Calculated properties

crystal & space group & method & B0 [GPa] \\
\hline
Hg2ZnSeTe2 & Cm & PBEsol & 48 \\
trigonal MoSiGe & P3_212, No. 153 & LDA & 205 \\
cubic Nb3W5 & Im-3m, No. 229 & PET-MAD-S 1.6 (machine-learned potential) & 185 \\
tetragonal LiCd2AlSe4 & I-4, No. 82 & PBEsol & 45 \\
monoclinic Sc2Se3 & C2/m, No. 12 & PBEsol & 57 \\
triclinic Zn4Se3SF4 & P1, No. 1 & PET-MAD-S 1.6+D3(BJ) (machine-learned potential) & 19 \\
Ba2BiSbO2Te3 & Cm & MACE-MPA-0 (machine-learned potential) & 30 \\
rhombohedral Mg4Rh3Ni & R-3m, No. 166 & PBEsol & 120 \\
Ti3W5 & Im-3m & LDA & 246 \\
monoclinic Ge2SnTeS3 & Cm, No. 8 & PBEsol & 33 \\
rhombohedral Al6BAs7 & R3m, No. 160 & PET-OMat-S (machine-learned potential) & 71 \\
tetragonal Hf4Ge4SeS3 & I4mm, No. 107 & PET-OMat-S (machine-learned potential) & 119 \\